First-principles data

formula	theory	remark	result
amorphous As25Ge25Se50	r2SCAN meta-GGA	a learned potential made the glass	ε_s 11.1
75.8SiO2·14.9Al2O3·9.3Y2O3 glass	r²SCAN+rVV10	a learned potential made the glass	dens. 2.901 g cm⁻³; E 78.1 GPa; average number of nearest neighbors per cation 4.43; average bond length 1.818 Å; formation energy E_f -3.13 eV atom⁻¹
89.5SiO2·10.5Ta2O5 glass	r2SCAN meta-GGA	a learned potential made the glass	computed bandgap with tail states 3.92 eV
Ge10Te24Se66 glass	r²SCAN with HSE06's shift	a learned potential made the glass; this method failed a lab check: Tauc gap, between like materials	computed Tauc optical gap 1.18 eV
Ge17Te45Se38 glass	r²SCAN+rVV10	a learned potential made the glass	dens. 4.963 g cm⁻³; E 17.1 GPa; mean coordination 2.41; average bond length 2.553 Å; formation energy E_f -0.0369 eV atom⁻¹
B61H39 glass (at.%, 1.910 g/cm3)	r²SCAN+rVV10	a learned potential made the glass	E 189 GPa; mean coordination 6.25; average bond length 1.762 Å; formation energy E_f 0.0864 eV atom⁻¹; P 16 GPa
Al0.65B0.35O0.766N0.49 glass	r²SCAN+rVV10	a learned potential made the glass	dens. 2.762 g cm⁻³; E 151 GPa; average number of nearest neighbors per cation 3.87; average bond length 1.728 Å; formation energy E_f -2.22 eV atom⁻¹
52.7Al2O3·25.9Y2O3·21.4HfO2 glass	r2SCAN meta-GGA	a learned potential made the glass	ε_s 12.6
63.4HfO2·27.3TiO2·9.3Y2O3 glass	r²SCAN with HSE06's shift	a learned potential made the glass	computed Tauc optical gap 4.51 eV; refractive index n at λ = 633 nm 2.136
amorphous Ge25As24Te51	r²SCAN+rVV10	a learned potential made the glass	dens. 5.267 g cm⁻³; E 23.1 GPa; mean coordination 2.77; average bond length 2.613 Å; formation energy E_f 0.0692 eV atom⁻¹
(In2O3)0.418(SnO2)0.44(ZnO)0.142 glass	r²SCAN+rVV10	a learned potential made the glass	dens. 6.655 g cm⁻³; E 109 GPa; average number of nearest neighbors per cation 5.59; average bond length 2.116 Å; formation energy E_f -1.75 eV atom⁻¹
55In2O3·45MgO glass	r2SCAN meta-GGA	a learned potential made the glass	ε_s 13.9
22.7In2O3·31.9SiO2·24.5SnO2·20.9ZnO glass	r²SCAN with HSE06's shift	a learned potential made the glass	refractive index n at λ = 633 nm 1.911
74HfO2·21.9SiO2·4.2Sc2O3 glass	r2SCAN meta-GGA	a learned potential made the glass	ε_s 14.8
amorphous Hf79Si21 oxynitride with 7% N	r²SCAN with HSE06's shift	a learned potential made the glass	computed Tauc optical gap 4.87 eV; refractive index n at λ = 633 nm 2.033
amorphous Ge50Si10Se40	r²SCAN with HSE06's shift	a learned potential made the glass; this method failed a lab check: Tauc gap, between like materials	computed Tauc optical gap 0.764 eV
amorphous Ge21As13Se66	r2SCAN meta-GGA	a learned potential made the glass	ε_s 8.88
amorphous Hf40Si34Al26 oxynitride with 50% N	r2SCAN meta-GGA	a learned potential made the glass	ε_s 14.8
67HfO2·33SrO glass	r²SCAN with HSE06's shift	a learned potential made the glass	computed Tauc optical gap 5.50 eV; refractive index n at λ = 633 nm 1.971
81.8HfO2·10.5Al2O3·7.7SiO2 glass	r²SCAN+rVV10	a learned potential made the glass	dens. 8.178 g cm⁻³; E 153 GPa; average number of nearest neighbors per cation 5.94; average bond length 2.047 Å; formation energy E_f -3.58 eV atom⁻¹
85.1HfO2·14.9Sc2O3 glass	r²SCAN+rVV10	a learned potential made the glass	dens. 8.173 g cm⁻³; E 143 GPa; average number of nearest neighbors per cation 6.23; average bond length 2.104 Å; formation energy E_f -3.75 eV atom⁻¹
amorphous Al95Hf5 oxide	r2SCAN meta-GGA	a learned potential made the glass	ε_s 8.56
Si0.87Al0.13O0.908N0.685 glass	r2SCAN meta-GGA	a learned potential made the glass	ε_s 6.29
44.8La2O3·40ZrO2·15.2Al2O3 glass	r²SCAN+rVV10	a learned potential made the glass	dens. 5.501 g cm⁻³; E 89.1 GPa; average number of nearest neighbors per cation 6.09; average bond length 2.304 Å; formation energy E_f -3.62 eV atom⁻¹